Calculated properties

Compound, System, Functional, Remark, Result
aqueous-phase hydrolysis of the Si-O linkage by H3O⁺ in the Si(OH)F2-OSiH3 cluster representing SiO2, "etchant at 1 mol/L, no additional explicit waters, associative path", r2SCAN-D4/SMD//B3LYP-D4, this method missed its lab check; with so few waters the barrier may be far off, "effective activation Gibbs energy at 25 °C (maximum rise above the lowest preceding minimum, reactants included) 96.8 kJ/mol; base-10 logarithm of the per-bond Eyring rate in s⁻¹ at 25 °C and an etchant concentration of 1 mol L⁻¹ -4.2"
Si-O bond of Si(OH)3-OC(O)CH3 (model cluster of deposited SiO2) cleaved in water by the OH⁻ ion, "3 extra explicit H2O, [etchant] = 1 M, associative alternative to the lowest pathway found", LC-ωPBE-D3(BJ)/SMD//B3LYP-D4, this method missed its lab check, "effective activation Gibbs energy at 25 °C (maximum rise above the lowest preceding minimum, reactants included) 56.3 kJ/mol"
HF2⁻-mediated Si–N bond breaking in the Si(OH)3-NH2 cluster model of silicon nitride in water, "no further explicit waters, etchant at 1 mol/L, an alternative to the lowest path found, associative path", LC-ωPBE-D3(BJ)/SMD//B3LYP-D4, this method missed its lab check; with so few waters the barrier may be far off; ωB97M-V's Si-N barriers are far below those from measured etch rates, "effective activation Gibbs energy at 25 °C (maximum rise above the lowest preceding minimum, reactants included) 55.6 kJ/mol"
aqueous oxidation of the Si-P bond of Si(OH)3-PH2 (a cluster model of phosphorus-doped silicon) by H2O2, "3 additional explicit water molecules, 1 M etchant, stepwise oxidation", LC-ωPBE-D3(BJ)/SMD//B3LYP-D4, this method missed its lab check; a lower path may exist, "effective activation Gibbs energy at 25 °C (maximum rise above the lowest preceding minimum, reactants included) 131.0 kJ/mol; base-10 logarithm of the per-bond Eyring rate in s⁻¹ at 25 °C and an etchant concentration of 1 mol L⁻¹ -10.2"
"Si-C scission of SiF3-CH2F by undissociated HF in water, modelling a low-k film before or after plasma exposure", "plus 3 explicit H2O, etchant conc. 1 M, proceeding associatively", ωB97M-V/C-PCM//B3LYP-D4, this method missed its lab check, "activation free energy at 25 °C (largest rise from the reactants or any earlier minimum, on or off the pathway) 133.5 kJ/mol; base-10 logarithm of the per-bond Eyring rate in s⁻¹ at 25 °C and an etchant concentration of 1 mol L⁻¹ -10.6"
"oxidative attack of aqueous H2O2, accompanied by the F⁻ ion, on the Si–Ge bond of the SiGe model cluster Si(OH)3-GeH3", "3 additional explicit water molecules, 1 M preassociated etchant, stepwise oxidation", LC-ωPBE-D3(BJ)/SMD//B3LYP-D4, this method missed its lab check; ωB97M-V's barriers for Ge and SiGe are far above those from measured etch rates, "effective activation Gibbs energy at 25 °C (maximum rise above the lowest preceding minimum, reactants included) 87.6 kJ/mol; log₁₀(k_TST/s⁻¹) per bond (25 °C, [preassociated etchant] = 1 M) -2.5"
wet-etch cleavage of the Si-C bond of SiF3-CH2NH2 by OH⁻ in water (cluster stand-in for an as-deposited or plasma-exposed low-k film), "plus 3 explicit H2O, etchant conc. 1 M, proceeding associatively", DLPNO-CCSD(T)/CBS//B3LYP-D4 plus ωB97M-V/SMD solvation, this method missed its lab check, "effective activation Gibbs energy at 25 °C (maximum rise above the lowest preceding minimum, reactants included) 114.2 kJ/mol; base-10 logarithm of the per-bond Eyring rate in s⁻¹ at 25 °C and an etchant concentration of 1 mol L⁻¹ -7.2"
the aqueous cleavage of the Si-O bond of SiF3-OSi(OH)3 (a cluster model of SiO2) by HF, "2 further explicit waters, etchant at 1 mol/L, associative path", PBE0-D3(BJ)/SMD//B3LYP-D4, this method missed its lab check, "effective activation Gibbs energy at 25 °C (maximum rise above the lowest preceding minimum, reactants included) 46.9 kJ/mol; base-10 logarithm of the per-bond Eyring rate in s⁻¹ at 25 °C and an etchant concentration of 1 mol L⁻¹ 4.6"
aqueous cleavage of the Si-O bond of Si(CH3)2-O in the ring Si(CH3)2O(SiH2O) (a cluster model of a low-k organosilicate) by HF with H3O⁺, "3 extra explicit H2O, preassociated etchant at 1 mol/L, alternative to the lowest path found, direct route, no adduct", LC-ωPBE-D3(BJ)/SMD//B3LYP-D4, this method missed its lab check, "effective activation Gibbs energy at 25 °C (maximum rise above the lowest preceding minimum, reactants included) 42.9 kJ/mol"
F⁻ attack on an InCl2(H2O)-NHIn(OH)2(H2O) cluster representing InN with In–N bond rupture in aqueous medium, "extra explicit waters: 3, etchant: 1 M, path: new group binds to the metal first", ωB97M-V/C-PCM//B3LYP-D4, "this method missed its lab check; the metal has fewer neighbors than in many solids, so may react far more easily than its film; the metal may hold too few waters; ωB97M-V's barriers on metals are below measured ones; forms with a further bridge, which can be much lower, were left out", "effective activation Gibbs energy at 25 °C (maximum rise above the lowest preceding minimum, reactants included) 73.1 kJ/mol; base-10 logarithm of the per-bond Eyring rate in s⁻¹ at 25 °C and an etchant concentration of 1 mol L⁻¹ 0.0"
aqueous-phase hydrolysis of the Si-O linkage by H3O⁺ in the SiF3-OSiH3 cluster representing SiO2, "etchant at 1 mol/L, no additional explicit waters, associative path", r2SCAN-D4/SMD//B3LYP-D4, this method missed its lab check; with so few waters the barrier may be far off, "effective activation Gibbs energy at 25 °C (maximum rise above the lowest preceding minimum, reactants included) 111.0 kJ/mol; base-10 logarithm of the per-bond Eyring rate in s⁻¹ at 25 °C and an etchant concentration of 1 mol L⁻¹ -6.7"
the aqueous cleavage of the Ge-O bond of GeH(GeH3)2-OH (a cluster model of germanium) by acid hydrolysis with H3O⁺, "3 further explicit waters, etchant at 1 mol/L, associative path", ωB97M-V/C-PCM//B3LYP-D4, "this method missed its lab check; rough, as its top isn't a saddle", "effective activation Gibbs energy at 25 °C (maximum rise above the lowest preceding minimum, reactants included) 48.3 kJ/mol; base-10 logarithm of the per-bond Eyring rate in s⁻¹ at 25 °C and an etchant concentration of 1 mol L⁻¹ 4.3"